First-principles data

| compound | symmetry | theory | computed bandgap energy [eV] |
|---|---|---|---|
| Al4GaP2As3 | Cm | WC | 1.2 |